Np₂O₂IBr in Imma, orthorhombic by rev-vdW-DF2 -> mean distance from Br to its 17 nearest neighbours 3.695 Å
Al₅P₂As₂Sb in R3m, rhombohedral, (112̄0) surface plane, 8.0 Å thin film by DFT-HSE06 -> computed band gap 1.5 eV
Cu₄AgCa₂As₃ in P4̄m2, tetragonal, neutral V_As center (4-fold site), 30 atoms per supercell by DFT-r2SCAN -> mean outward shift of the defect site's first shell of neighbours 0.178 Å, largest shift of a host atom 0.225 Å
Mn2Pt6Ni in Fmmm by DFT-PBEsol (remark: not the ground state) -> volume 14 Å³/atom
In₂AsSb in Pmc2₁, orthorhombic, neutral V_Sb center, 32 atoms per supercell by B1WC -> largest spin moment on one atom 0.073 μB
Al₄YMg in P3̄m1, trigonal by HSEsol -> computed band gap 0.0 eV
MoV₂Si in Ama2, orthorhombic, (110) surface plane, 5.8 Å thin film by DFT-PBEsol -> surface energy 3.0 J/m2
Ag2ZnSnS4 in I-4 by DFT-r2SCAN -> lattice constant a 5.815 Å, lattice constant c 10.86 Å; vs measured: a = 5.776 Å (tetragonal)
Sn₆Ru₄Y in I4̄2m, tetragonal, Bi_Sn center (site 1 of 2), 1/18 substitution by HISS -> density of states within about 0.4 eV of the Fermi level 0.380 states/eV per atom
La₂H₅ in I4₁/amd, tetragonal, (110) surface plane, 3.9 Å thin film by DFT-HSE06 -> density of states within about 0.2 eV of the Fermi level 0.141 states/eV per atom
B₅P₂AsSb₂ in Imm2, orthorhombic, (010) surface plane, 3.4 Å thin film by r2SCAN+SOC (remark: doubtful: it includes the strain energy of another functional's geometry) -> surface energy 0.8 J/m2
alpha-copper pyrovanadate, (010) surface plane, 5.1 Å thin film by DFT-r2SCAN (remark: not the ground state) -> electron affinity 6.6 eV
Os₂O₂BrCl₃ in C2, monoclinic by DFT (LDA) -> energy of formation -1.1 eV/atom
PrAlH6 in R-3m, (11-20) surface, 12.6 Å film by HSE03 -> net moment 0.2 μB/atom
Y₄CSeS₂ in P2/m, monoclinic, I_S center (site 2 of 2), 1/8 substitution by DFT-PBEsol -> density of states within about 0.4 eV of the Fermi level 0.298 states/eV per atom
CuSbSe in Pmn2₁, orthorhombic by PET-MAD-S 1.6 (machine-learned potential) -> volume 21 Å³/atom